Formula  Symmetry  System  Theory  Remark  Result
Cs2Ni3Se4  Fmmm  neutral Ni vacancy (site 2 of 2), 36-atom cell  GGA-PBE  -  mean outward shift of the defect site's first shell of neighbours 0.118 Å; largest shift of a host atom 0.149 Å
AgAlTe2  I-42d  -  WC  -  hole mass (harmonic mean over directions) 0.221 m_e
HfO₂(100) slab  #137  7.2 Å thick film  GGA-PBE  -  ionization energy 5.9 eV
InGa2N3  P63mc  Ti substituting for In, 1 in 6  RPBE  doubtful: it includes the strain energy of another functional's geometry  substitution energy -3.3 eV